Ba2B4Se13 (space group P21/c, No. 14), iodine substituting for selenium, atomic position 4e: 0.46, 0.23, 0.94 by DFT-HSE06 -> (+/0) charge transition level above the VBM 0.84 eV, (+/0) charge transition level below the CBM 1.41 eV, (0/−) charge transition level above the VBM 1.00 eV, (0/−) charge transition level below the CBM 1.25 eV